First-principles data

| Crystal | Space group | Case | Method | Remark | EA [eV] | measured |
|---|---|---|---|---|---|---|
| Cs3ClBr2 | P-3m1 | (10-10) surface, 17.4 Å film | vdW-DF3-opt2 | - | 1.56 | - |
| Zn2WO4 | C2/c | (001) slab, film 4.3 angstroms in thickness | WC | doubtful: the cells may differ in a second way, such as a distortion that only some of them made, so their differences needn't come from the stated change | 3.95 | - |
| BaMgS2 | Pnma | (001) slab, film 6.9 angstroms in thickness | r2SCAN | - | 3.35 | - |
| KLiS | P63/mmc | (11-20) slab, film 6.2 angstroms in thickness | LDA | - | 2.43 | - |
| PdN2O6 | - | sheet | vdW-DF3-opt2 | doubtful: it relaxed to a cell whose proportions differ from the given one's by over 8% | 5.63 | - |
| CoTeBr | C2/m | sheet, 5 layers | LDA | - | 4.79 | - |
| CaHOF | Pmn21 | (100) slab, film 8.8 angstroms in thickness | LDA | - | 1.77 | - |
| MgZn3Te4 | P3m1 | (11-20) surface, 4.3 Å film | r²SCAN+rVV10 | - | 2.76 | - |
| GaTaO4 | C2/m | (100) surface, 6.0 Å film | HSE06 | - | 2.46 | - |
| BaCaAsF | - | (101) slab, film thickness ~8 Å, plane indexed on the ordered lattice, Pb replacing the outermost Ca atoms | PBEsol+D3 | - | 2.55 | - |
| Na4InBr5 | - | (100) slab, slab thickness ca. 14 Å, Miller indices {310} in the underlying cubic lattice, Li substitution at the outermost Na positions | PBEsol | - | 2.20 | - |
| rock-salt AgCl | Fm-3m | (001) surface, 8.2 Å film | PBE0@PBE | - | 3.69 | AgCl (Fm-3m): electron affinity = 3 eV |
| MgMn2O8 | - | point defect Re_Mn in a sheet, on 1 of 6 sublattice sites | r2SCAN | doubtful | 6.63 | - |
| NiTeO4 | Imma | (110) slab, film 4.3 angstroms in thickness | r2SCAN | not the ground state | 5.03 | - |
| brookite TiO2 | Pbca | (010) slab, film 9.2 angstroms in thickness | r2SCAN | - | 5.26 | TiO2 (rutile, P42/mnm): electron affinity = 4 eV (single crystal, vacuum-reduced n-type, derived using Au work function 4.9 eV, Au Schottky barrier height) |
| SrS2O6 | R3 | atomically thin sheet, N = 3 layers | rVV10 | doubtful | 3.03 | - |
| AgGaTe2 | P21/c | (010) slab, film 4.1 angstroms in thickness | r2SCAN | - | 3.47 | - |
| InAlN2 | Pna21 | (010) slab, film 6.6 angstroms in thickness | r2SCAN | - | 4.03 | - |
| Sr4CaO5 | I4/m | (110) slab, film 11.3 angstroms in thickness | HSE06 | - | 0.87 | - |
| ScVO4 | P2/c | (010) surface, 5.2 Å film | HISS | - | 4.42 | - |
| YCuSe2 | P3m1 | (11-20) surface, 6.1 Å film | PBEsol | - | 3.67 | - |
| orthorhombic SiAs2 | Pbam | atomically thin sheet, N = 2 layers | PBEsol+D3 | - | 4.03 | - |
| SrPS4 | P-1 | (110) slab, film 10.8 angstroms in thickness | TASK | - | 3.19 | - |
| U2N2Te | I4/mmm | (101) surface, 3.7 Å film | HSE06 | doubtful | 1.78 | - |